DFT results

ScYAs (P4/nmm), (101) facet, 14.4 Å thick
functional: HISS
remark: doubtful: it includes the strain energy of another functional's geometry
surface energy: 1.66 J/m2

Al₃Ti₄ (P6₃/m)
functional: r²SCAN
lattice constant a: 7.624 Å
lattice constant c: 4.519 Å
density: 3.977 g/cm³
mean distance to the nearest neighbour: 2.713 Å
shortest distance between two atoms: 2.696 Å

WMoO₄F₄ (C2/m)
functional: rev-vdW-DF2
energy of formation: -2.45 eV/atom

MgCuIn4 (I4/mcm), Ag substituting for Mg, 1 in 4
functional: GGA-PBEsol
remark: doubtful
density of states within about 0.4 eV of the Fermi level: 0.324 states/eV per atom

K2NiBr5 (I4mm), neutral H interstitial, 32-atom cell, from the pure elements
functional: vdW-DF2
remark: doubtful: it includes the strain energy of another functional's geometry
defect formation energy: 0.69 eV

CuV₃Ta₂ (R3̄m)
functional: r2SCAN+SOC
density of states within about 0.4 eV of the Fermi level: 1.097 states/eV per atom

CaInO2Cl (C2/m), (100) surface, 16.2 Å film
functional: HSE
ionization energy: 7.22 eV

PtSnSe₄ (P3̄m1)
functional: DFT-LDA
density of states within about 0.4 eV of the Fermi level: 0.218 states/eV per atom

Pd₃Te₂ (R32), (0001) facet, 5.3 Å thick
functional: HISS
calculated band gap: 0.00 eV

Ga₃Co₄Ge (P4/mmm), (110) facet, 6.0 Å thick
functional: HSE
calculated band gap: 0.00 eV

Sn₂FeY₆ (P6̄2m)
functional: GGA-PBEsol
elastic constant C13: 47.59 GPa
elastic constant C33: 72.04 GPa
elastic constant C44: 43.95 GPa
largest spin moment on one atom: 1.464 μB
Poisson's ratio (Hill average): 0.268
longitudinal speed of sound in a polycrystal: 4.186 km/s

Sn₃Ag₁₂Au (Amm2), neutral missing Ag atom (site 2 of 7), supercell size: 32 atoms
functional: HISS
density of states within about 0.4 eV of the Fermi level: 0.253 states/eV per atom